Computed values

LAK on r2SCAN geometries gives an O atom (neighbours Ga at 1.83 Å (which has 4 O), In at 2.10 Å (4 O), In at 2.19 Å (4 O); 2.53 Å from the defect) at interstitial H (charge -1; as H on metal; nearest metals Ga at 1.7 Å, In at 2.0 Å, In at 2.7 Å, Ga at 3.1 Å and Ga at 3.1 Å) in amorphous InGaZnO₄ quenched at 270 K/ps (remark: such values missed their lab check; a learned potential made the glass; usually not the lowest form at this charge) a NQCC C_Q for ¹⁷O of 4.82 MHz and an EFG asymmetry parameter η of 0.19.